crystal & symmetry & theory & formation energy from the elements [eV per atom] \\
\hline
rubidium yttrium gold chloride (Rb2YAuCl6) & Fm-3m & PBE & -1.71 \\
Ir2P & Fm-3m & PBE & -0.37 \\